crystal	space group	functional	theoretical direct band gap [eV]
CdPbO₂	P4mm, tetragonal	HSE06@PBE	2.989